First-principles data

We ran PET-MAD-S 1.6 (machine-learned potential) on Sn2Si5C in I-4, no. 82 and found that its formation energy is 0.23 eV/atom.

We ran r2SCAN meta-GGA on NbV7B8 in C2, no. 5 and found that its formation energy is -0.87 eV/atom.

We ran PET-MAD-S 1.6 (machine-learned potential) on Ti2Rh8Zn3InGa2 in I4/mmm, no. 139 and found that its formation energy is -0.74 eV/atom.

When TiNbSi4 in F222 is calculated with DFT (PBEsol), the formation energy is -0.67 eV/atom.

We ran r2SCAN meta-GGA on Hf2TaNbGe2 in Immm and found that its formation energy is -0.66 eV/atom.

We ran PET-OMAD-S (machine-learned potential) on Ta8Au in I4/mmm, no. 139 and found that its formation energy is -0.03 eV/atom.

We ran DFT (PBEsol) on Rb2K2BeAs2 in R-3m, no. 166 and found that its formation energy is -0.38 eV/atom.

When Cs3KLi2Sb2 in Pm is calculated with PET-MAD-S 1.6 (machine-learned potential), the formation energy is -0.59 eV/atom.

When MgSiO3 post-perovskite in Cmcm is calculated with DFT (PBEsol), the formation energy is -2.67 eV/atom. In the lab, MgSiO3 (enstatite, Pbca) shows a formation enthalpy of -3.2084 eV/atom (298 K).

When Ca3PBr2Cl in P4/mmm, no. 123 is calculated with DFT (PBEsol), the formation energy is -1.94 eV/atom.

When ScGaAl2N4 in Pm, no. 6 is calculated with RPA@r2SCAN, the formation energy is -1.34 eV/atom.

We ran PET-OMAD-S (machine-learned potential) on Ta2WPt in Ama2 and found that its formation energy is -0.30 eV/atom.

We ran HSE06 hybrid DFT on IrNiCu4 in P4/mmm, no. 123 (remark: doubtful: it includes the strain energy of another functional's geometry) and found that its formation energy is 0.16 eV/atom.

We ran rSCAN on MgCu2GeO4 in I-4, no. 82 (remark: doubtful: it includes the strain energy of another functional's geometry) and found that its formation energy is -1.52 eV/atom.

When MgSc5CuNi5 in Cm, no. 8 is calculated with DFT (PBEsol), the formation energy is -0.41 eV/atom.

When BaGaAlSe4 in P4/nbm is calculated with DFT (PBEsol), the formation energy is -1.18 eV/atom.